Within DFT-PBEsol, rhombohedral zinc hafnium sulfide ZnHfS3 (#167) is found to have a polycrystalline shear wave velocity of 2.579 km s⁻¹ and a Debye temperature ΘD from the average sound velocity of 315.0 K.